At the RPBE//rev-vdW-DF2 level, atomic O adsorbed on Ir(211) precovered with 1.6 hfac per nm² (1.82 nm² cell, hfac: hexafluoroacetylacetonate) (remark: the same calculation in rev-vdW-DF2 missed its lab check on clean surfaces; the clean surface's cell may differ in width) shows an adsorption energy relative to that on the clean surface (positive = destabilized) of 0.13 eV.